A sheet of Al2ZnP2I2 was studied in DFT (PBE), where its average in-plane Young's modulus Y2D equals 21.67 N/m.
A sheet of BN was studied in DFT (PBE), where its average in-plane Young's modulus Y2D equals 275.1 N/m.
Within PET-OMat-S (machine-learned potential), a sheet of AlBN2 is found to have an average in-plane Young's modulus Y2D of 145.1 N/m.
Within PET-OMAD-S (machine-learned potential), a sheet of BiInSb2Te6 is found to have an average in-plane Young's modulus Y2D of 45.20 N/m and an alloy formation energy referenced to the corresponding BiSbTe3 and InSbTe3 sheets of 0.803 meV per atom.